Calculated properties

Crystal	Case	Functional	Remark	Bond dissociation energy at 0 K [eV]
gas-phase ZnCl(OCH2CF3) fragmenting into Zn(OCH2CF3) and atomic chlorine	-	B2GP-PLYP-D3(BJ)//ωB97X-D3(BJ)	not checked against measurements	4.37
gas-phase AlCl2(NiPr2) fragmenting into AlCl(NiPr2) and atomic chlorine	-	PBE0-D3(BJ)//ωB97X-D3(BJ)	not checked against measurements	4.97
gas-phase dissociation In(EtCp)Me2 → In(EtCp)Me + CH3	-	PBE0-D3(BJ)//ωB97X-D3(BJ)	not checked against measurements	2.45
gas-phase dissociation GaEtCl → GaCl + C2H5	-	B2GP-PLYP-D3(BJ)//ωB97X-D3(BJ)	not checked against measurements	0.68
the gas-phase dissociation IrCp(CO)2 → IrCp(CO) + CO	-	r²SCAN-D4//ωB97X-D3(BJ)	not checked against measurements; a ground state's spin is unsure	3.12
unimolecular gas-phase decomposition of MoF4(OH) to MoF4 + OH	-	ωB97M-V//ωB97X-D3(BJ)	not checked against measurements	3.27
the gas-phase dissociation BMe2(NH3) → BMe(NH3) + CH3	-	PBE0-D3(BJ)//ωB97X-D3(BJ)	not checked against measurements	3.86
unimolecular gas-phase decomposition of PO(OH)2 to PO(OH) + OH	-	CCSD(T)//ωB97X-D3(BJ)	not checked against measurements	2.33
the gas-phase dissociation Sn(OAc)2 → Sn(OAc) + OAc	-	ωB97M-V//ωB97X-D3(BJ)	not checked against measurements	4.26
unimolecular gas-phase decomposition of Fe(CO)4(PH3) to Fe(CO)3(PH3) + CO	-	ωB97M-V//ωB97X-D3(BJ)	not checked against measurements; the double hybrid and the other functionals disagree; a ground state's spin is unsure	1.24
the gas-phase dissociation Co(SiH3)(CO) → Co(SiH3) + CO	-	PBE0-D3(BJ)//ωB97X-D3(BJ)	not checked against measurements	1.43
gas-phase dissociation Hf(NH2)2(NMe2) → Hf(NH2)2 + NMe2	-	r²SCAN-D4//ωB97X-D3(BJ)	not checked against measurements; the spin-orbit correction may lower a closed shell slightly too much	4.11
gas-phase dissociation Sb(iPr)Cl2 → Sb(iPr)Cl + Cl	-	CCSD(T)//ωB97X-D3(BJ)	not checked against measurements	3.46
gas-phase dissociation SnMe(OH)2 → Sn(OH)2 + CH3	-	r²SCAN-D4//ωB97X-D3(BJ)	not checked against measurements	0.74
gas-phase dissociation Hf(vinyl)(OMe)3 → Hf(vinyl)(OMe)2 + OCH3	-	PBE0-D3(BJ)//ωB97X-D3(BJ)	not checked against measurements	5.06
the gas-phase dissociation SiH3(SMe) → SiH3 + SMe	-	PBE0-D3(BJ)//ωB97X-D3(BJ)	not checked against measurements	3.47
the gas-phase dissociation TeH(tBu) → TeH + tBu	-	r²SCAN-D4//ωB97X-D3(BJ)	not checked against measurements	1.74
gas-phase dissociation AlMe3(thf) → AlMe2(thf) + CH3	thf: tetrahydrofuran	PBE0-D3(BJ)//ωB97X-D3(BJ)	not checked against measurements	3.52
the gas-phase dissociation SrF → Sr + F	-	PBE0-D3(BJ)//ωB97X-D3(BJ)	not checked against measurements	5.53
gas-phase dissociation CrCp2 → CrCp + Cp	-	ωB97M-V//ωB97X-D3(BJ)	not checked against measurements	3.82
gas-phase dissociation In(OiPr)2 → In(OiPr) + OiPr	-	B2GP-PLYP-D3(BJ)//ωB97X-D3(BJ)	not checked against measurements	1.25
gas-phase PtOF fragmenting into PtF and atomic oxygen	-	PBE0-D3(BJ)//ωB97X-D3(BJ)	not checked against measurements; a ground state's spin is unsure	4.39
gas-phase SeO(OH) fragmenting into Se(OH) and atomic oxygen	-	ωB97M-V//ωB97X-D3(BJ)	not checked against measurements	4.04
unimolecular gas-phase decomposition of BCl2(OSiH3) to BCl2 + SiH3O	-	B2GP-PLYP-D3(BJ)//ωB97X-D3(BJ)	not checked against measurements	6.42